Computed values

formula, space group, functional, remark, alloy formation enthalpy from the P63mc parent compounds AlN and GaN [meV per atom]
Al₃GaN₄ (aluminum gallium nitride), P6₃mc, HSE06, doubtful: it includes the strain energy of another functional's geometry, 2.278